First-principles data

* SiGeCO$_6$ in P2, #3: HSE06@PBE theoretical band gap 6.4 eV
* SnPtCdLi in F-43m, #216: WC theoretical band gap 0.0 eV
* WZrSi(010) in Ima2, #46, 12.5 Å thick film: PW91 theoretical band gap 0.0 eV
* AlGaAsSb(11-20) in P3m1, #156, 6.3 Å thick film: PBEsol theoretical band gap 0.4 eV